Q: What does TASK give for tin(II) sulfate [#11]?
A: The theoretical excess of the least direct gap over the band gap in TASK is 0.24 eV.

Task: estimate the TASK result for Ag3Ir(CN)6 [C2/m].
Answer: theoretical excess of the least direct gap over the band gap in TASK 0.05 eV

Task: estimate the TASK result for W(PO4)N [P4mm].
Answer: theoretical excess of the least direct gap over the band gap in TASK 0.00 eV

Q: What does TASK give for SnB2O3F2 [P31m]?
A: The theoretical excess of the least direct gap over the band gap in TASK is 0.20 eV.

Q: What does TASK give for GaOSbSr [#160]?
A: The theoretical excess of the least direct gap over the band gap in TASK is 0.09 eV.

Q: What does TASK give for ordered Ba0.5Sr0.5Br2 [#26]?
A: The theoretical excess of the least direct gap over the band gap in TASK is 0.03 eV.

Task: estimate the TASK result for ordered Rb0.5Li0.5Cl [#152].
Answer: theoretical excess of the least direct gap over the band gap in TASK 0.04 eV

Task: estimate the TASK result for IIrS [#216].
Answer: theoretical excess of the least direct gap over the band gap in TASK 0.00 eV

Q: What does TASK give for AgGaSe4Si [#82]?
A: The theoretical excess of the least direct gap over the band gap in TASK is 0.09 eV.

Task: estimate the TASK result for BHO4Zn2 [#4].
Answer: theoretical excess of the least direct gap over the band gap in TASK 0.18 eV

Task: estimate the TASK result for gallium(III) fluoride [#227].
Answer: theoretical excess of the least direct gap over the band gap in TASK 0.16 eV

Task: estimate the TASK result for F6Rb3Y [#146].
Answer: theoretical excess of the least direct gap over the band gap in TASK 0.07 eV